Computed values

[rev-vdW-DF2] surface reaction CH3C(CH)CHC(CH3)CH2O* + O* ⟶ CH3C(C)CHC(CH3)CH2O* + OH* on the Ru(0001) slab (remark: this method missed its lab check): activation energy relative to the separately adsorbed reactants = 1.43 eV